First-principles data

compound & case & method & remark & result \\
\hline
otherwise H-covered Si0.75Ge0.25(001)-2×1, strained to the lattice of Si (−1.0%) & reaction Ge2H6(g) → GeH3* + GeH3* (dissociative adsorption; GeH3 goes to the Ge atom and GeH3 to the Si atom) at the two atoms of one dimer (bare Si and bare Ge), 2.36 nm² cell & r2SCAN+rVV10 & one random arrangement of the alloy & change in activation energy on including ZPE, with the adsorbed state as the initial state -0.06 eV; ΔZPE of the transition state relative to the separated reactants -0.04 eV; zero-point vibrational energy (ZPVE) correction to the adsorption energy of the reactant before it reacts 0.02 eV \\
α-cristobalite SiO2(101) with 4.9 single silanols per nm² & etch step (*O)Si(OH)3 + H2O(g) + H2O(g) → *OH + H2O(g) + Si(OH)4(g) (H2O breaking the last Si-O back bond, with a second H2O as the proton's relay; once the site has reacted with 2 H2O), 1.63 nm² cell & r2SCAN+rVV10 & the saddle covers only a later part of the step & ZPE(TS) − ZPE(adsorbed state) -0.05 eV; zero-point correction to the apparent activation barrier, measured from the separated reactants 0.19 eV \\
hydrogen-passivated (2×1) reconstruction of the germanium (001) surface, outside the reaction site & reaction CH3* + H* → CH4(g) (recombinative desorption) at the two atoms of one dimer (Ge-CH3 and Ge-H), slab model with a 2.56 nm² lateral cell & r2SCAN+rVV10 & - & zero-point vibrational energy correction to the barrier height -0.10 eV; zero-point vibrational energy (ZPVE) correction to the reaction energy for forming the separated products 0.01 eV \\
hydrogen-passivated (2×1) reconstruction of the silicon (001) surface, outside the reaction site & reaction SiH3Cl(g) → SiH3* + Cl* (dissociative adsorption) at the two atoms of one dimer (bare Si and bare Si), slab model with a 2.36 nm² lateral cell & r2SCAN+rVV10 & - & change in activation energy on including ZPE, with the adsorbed state as the initial state -0.02 eV; ΔZPE of the transition state relative to the separated reactants 0.02 eV; zero-point vibrational energy (ZPVE) correction to the adsorption energy of the reactant before it reacts 0.03 eV; difference in zero-point energy between the product and the separated reactants (product minus reactants) 0.02 eV \\
LaF3(0001) surface & ligand transfer F* + SiCl4 → Cl* + SiFCl3, which hands Cl to a top La atom (originally bonded to 9 F), periodic surface cell, 1.33 nm² in area & r2SCAN+rVV10 & other bonds change too & ZPE(TS) − ZPE(adsorbed state) 0.00 eV; zero-point correction to the apparent activation barrier, measured from the separated reactants 0.03 eV; ΔZPE_ads (before reaction) 0.03 eV; difference in zero-point vibrational energy between the separated products and the separated reactants 0.02 eV \\
hydroxylated anatase TiO2(001) with 4.7 terminal OH/nm² & reaction O-H* + SiCl4 → O-SiCl3* + HCl (first ligand exchange), slab model with a 1.28 nm² lateral cell & r2SCAN+rVV10 & a more strongly bound state lies off this path; the saddle covers only part of the step & change in activation energy on including ZPE, with the adsorbed state as the initial state 0.03 eV \\
Si0.5Ge0.5(100)-(2×1), with one H on each dimer atom & etch step (*Ge)2(*GeH)SiF + HF(g) → (*Ge)2SiF2 + *GeH2 (HF breaking the Si-Ge dimer bond), at a site where one Si atom starts bonded to F at 1.61, Ge at 2.38, Ge at 2.39, Ge at 2.45 Å, 1.22 nm² cell & r2SCAN+rVV10 & one random arrangement of the alloy & ZPE(TS) − ZPE(adsorbed state) -0.08 eV; zero-point correction to the apparent activation barrier, measured from the separated reactants -0.02 eV; ΔZPE_ads (before reaction) 0.07 eV; reaction ZPE change, ΔZPE_rxn (product minus separated reactants) 0.03 eV \\
clean Si(001)-(2×1) with one P atom in the nearest equivalent top-layer site not bonded to the reaction site & reaction SiH3CH3(g) → SiH2CH3* + H* (dissociative adsorption) at the two atoms of one dimer (bare Si and bare Si), slab model with a 2.36 nm² lateral cell & r2SCAN+rVV10 & - & change in activation energy on including ZPE, with the adsorbed state as the initial state -0.01 eV; ΔZPE of the transition state relative to the separated reactants 0.01 eV; zero-point vibrational energy (ZPVE) correction to the adsorption energy of the reactant before it reacts 0.02 eV; difference in zero-point energy between the product and the separated reactants (product minus reactants) 0.05 eV \\
clean InAs(110) & reaction Be (adatom) + In (top layer) → Be (top layer) + In (adatom) (an adatom's exchange into the top layer), 1.57 nm² cell & r2SCAN+rVV10 & - & zero-point vibrational energy correction to the barrier height -0.02 eV; difference in zero-point energy between products and reactants (products minus reactants) -0.01 eV \\
MgF2(110) & ligand transfer F* + Si(CH3)4 → CH3* + SiF(CH3)3, which hands CH3 to a top Mg atom (originally bonded to 5 F), 1.58 nm² cell & r2SCAN+rVV10 & - & ZPE(TS) − ZPE(adsorbed state) -0.07 eV; zero-point correction to the apparent activation barrier, measured from the separated reactants -0.05 eV; ΔZPE_ads (before reaction) 0.02 eV \\
TiN(111), with a full layer of NH in the places of the next N & reaction N-H* + Hf(NMe2)4 → N-Hf(NMe2)3* + HNMe2 (first ligand exchange), slab model with a 0.93 nm² lateral cell & r2SCAN+rVV10 & crowded by its periodic images & change in activation energy on including ZPE, with the adsorbed state as the initial state -0.11 eV; ΔZPE of the transition state relative to the separated reactants -0.11 eV \\
hydrogen-terminated 4H-SiC(0001) with one Si-H bond per top-layer Si atom & etch step (*C)2SiF2 + HF(g) + H2O(g) → (*C)SiF3 + *CH + H2O(g) (HF breaking the Si-C back bond, with H2O as the proton's relay; once the site has reacted with 1 HF), simulation box with 0.98 nm² in-plane area & r2SCAN+rVV10 & on the hexagonally stacked one of this polytype's two terraces & ΔE_ZPE, adsorbed reactant to TS -0.06 eV; ZPE(TS) − ZPE(separated reactants) 0.09 eV; ZPE correction to the coadsorption energy of both molecules before reaction 0.14 eV \\
clean molybdenum (110) surface & reaction W(CO)5* → W(CO)4* + CO* (further dissociation; following W(CO)6 → W(CO)5* + CO*; the grafted W is bonded to four Mo of the surface), slab model with a 1.12 nm² lateral cell & r2SCAN+rVV10 & - & zero-point correction to the activation barrier (from an intermediate) -0.02 eV \\
hydroxylated β-Ga2O3(010), with 5.8 terminal OH and 5.8 bridging OH per nm² & reaction O-H* + GaEt3 → O-GaEt2* + C2H6 (first ligand exchange), 1.37 nm² cell & r2SCAN+rVV10 & - & change in activation energy on including ZPE, with the adsorbed state as the initial state -0.09 eV; ΔZPE of the transition state relative to the separated reactants -0.08 eV; zero-point vibrational energy (ZPVE) correction to the adsorption energy of the reactant before it reacts 0.02 eV; zero-point vibrational contribution to the energy of reaction, from isolated reactants to isolated products 0.00 eV \\
adsorbate-free InP(110) & etch step NF3(g) → F (on 1 In) + NF2 (on 1 P) (NF3 breaking its N-F bond), periodic surface cell, 1.47 nm² in area & r2SCAN+rVV10 & - & ZPE(TS) − ZPE(adsorbed state) -0.04 eV; zero-point correction to the apparent activation barrier, measured from the separated reactants -0.01 eV; ΔZPE_ads (before reaction) 0.02 eV; reaction ZPE change, ΔZPE_rxn (product minus separated reactants) -0.01 eV \\
β phase of the clean GaAs(001)-c(4×4) surface & reaction HCl(g) → Cl* + H* (dissociative adsorption) at the two atoms of one dimer (bare As and bare As), dimer in the middle position of its block, in-plane cell area 1.28 nm² & r2SCAN+rVV10 & - & change in activation energy on including ZPE, with the adsorbed state as the initial state -0.03 eV; ΔZPE of the transition state relative to the separated reactants -0.01 eV; zero-point vibrational energy (ZPVE) correction to the adsorption energy of the reactant before it reacts 0.03 eV; difference in zero-point energy between the product and the separated reactants (product minus reactants) 0.04 eV \\
α-AlF3(01-12) with one added AlF3 unit & ligand transfer F* + BBr3 → Br* + BFBr2, which hands Br to the added Al atom (originally bonded to 5 F), 1.92 nm² cell & r2SCAN+rVV10 & - & ZPE(TS) − ZPE(adsorbed state) -0.01 eV; zero-point correction to the apparent activation barrier, measured from the separated reactants 0.00 eV; ΔZPE_ads (before reaction) 0.01 eV; difference in zero-point vibrational energy between the separated products and the separated reactants 0.01 eV \\
β-Si3N4(0001) with 6.0 Cl and 6.0 NH per nm² & etch step (*N)2(*NH)SiCl + H2O(g) → (*N)2(*NH)Si(OH) + HCl(g) (H2O replacing Cl), 1.50 nm² cell & r2SCAN+rVV10 & - & ΔE_ZPE, adsorbed reactant to TS 0.05 eV; ZPE(TS) − ZPE(separated reactants) 0.09 eV; zero-point vibrational energy (ZPVE) correction to the pre-reaction adsorption energy 0.04 eV; vibrational zero-point energy of the separated products relative to that of the separated reactants -0.04 eV \\
fluorinated monoclinic ZrO2(-111), with 18.0 F per nm² & etch step *ZrF4 + HCl(g) → *ZrF4-Cl + H (on 1 O) (HCl splitting its H-Cl bond), at a site with one Zr that starts bonded to O at 1.97, O at 1.99, O at 2.24, F at 2.02, F at 2.07, F at 2.16 and F at 2.36 Å, 1.33 nm² cell & r2SCAN+rVV10 & the saddle may be that of another motion; the surface is metastable, as it has a lower form & ΔE_ZPE, adsorbed reactant to TS 0.09 eV; ZPE(TS) − ZPE(separated reactants) 0.15 eV \\
hydroxylated monoclinic HfO2(-111) surface with terminal and bridging OH densities of 2.3 and 2.3 nm⁻², respectively & reaction O-H* + Ti(OiPr)4 → O-Ti(OiPr)3* + iPrOH (first ligand exchange), slab model with a 1.31 nm² lateral cell & r2SCAN+rVV10 & - & change in activation energy on including ZPE, with the adsorbed state as the initial state -0.10 eV; ΔZPE of the transition state relative to the separated reactants -0.09 eV; zero-point vibrational energy (ZPVE) correction to the adsorption energy of the reactant before it reacts 0.01 eV; zero-point vibrational contribution to the energy of reaction, from isolated reactants to isolated products 0.03 eV \\
bare Cu(111) & reaction F* + H* → HF (ligand's removal by adsorbed hydrogen; following HF → F* + H*), 0.88 nm² cell & r2SCAN+rVV10 & - & zero-point vibrational energy correction to the barrier height -0.09 eV; zero-point vibrational energy (ZPVE) correction to the reaction energy for forming the separated products 0.04 eV \\
hydroxylated rutile SnO2(110) with 4.7 terminal OH and 4.7 bridging OH per nm² & reaction O-H* + GaMe3 → O-GaMe2* + CH4 (first ligand exchange), slab model with a 1.29 nm² lateral cell & r2SCAN+rVV10 & sensitive to the slab's thickness & change in activation energy on including ZPE, with the adsorbed state as the initial state -0.09 eV; ΔZPE of the transition state relative to the separated reactants -0.03 eV; zero-point vibrational energy (ZPVE) correction to the adsorption energy of the reactant before it reacts 0.06 eV; zero-point vibrational contribution to the energy of reaction, from isolated reactants to isolated products 0.04 eV \\
(0001) surface of cobalt carrying 1.2 I per nm² on the terrace & etch step *CoI + *I → CoI2(g) (the Co is an adatom, and takes I from the terrace), periodic surface cell, 0.84 nm² in area & r2SCAN+rVV10 & - & ΔE_ZPE for the activation barrier 0.00 eV \\
Si(001) 2×1 surface, H-terminated away from the reaction site, with one Ga atom immediately beneath the site & reaction Ge2H6(g) → GeH3* + GeH3* (dissociative adsorption) at the two atoms of one dimer (bare Si and bare Si), slab model with a 2.36 nm² lateral cell & r2SCAN+rVV10 & - & change in activation energy on including ZPE, with the adsorbed state as the initial state -0.08 eV; ΔZPE of the transition state relative to the separated reactants -0.07 eV; zero-point vibrational energy (ZPVE) correction to the adsorption energy of the reactant before it reacts 0.01 eV \\